r2SCAN+rVV10 run on GaLaSb2(111) (space group C2221) finished: γ_surf = 0.82 J m⁻²
DFT (PBEsol) run on Ta5Rh29Pt6 (space group P-6m2) finished: ρ_calc = 14.87 g/cm³, energy above the convex hull of competing phases = 57 meV per atom, density of states at the Fermi level = 1.10 per eV per atom
DFT (r2SCAN) run on β-LuBO3 finished: bulk modulus B0 = 160 GPa
DFT (r2SCAN) run on ordered CuGa0.5Al0.5O2 (space group P-3m1) finished: conduction-band density of states effective mass = 0.59 m₀, density of states effective mass of holes mdh = 23.37 m₀, minimum energy separation to the next conduction band for states near the CBM = 1.61 eV, effective electron mass mn* in the direction of lowest mass = 0.45 m₀, m*e along the heaviest axis = 0.69 m₀, abs(Ec↑ − Ec↓) = 0.00 eV
r2SCAN+rVV10 run on N2O9S2 (space group C2/c) finished: net magnetization = 0.00 μ_B/atom
DFT (r2SCAN) run on Heusler AlTaCo2(110) finished: electron work function = 4.63 eV
r2SCAN+U run on Zn2CoTa2O8 (space group C2/c) (remark: the magnetic order is undecided) finished: net magnetization = 0.23 μ_B/atom
DFT (r2SCAN) run on Sn5Mg2Te8(0001) (space group P-3m1) finished: γ_surf = 0.04 J m⁻²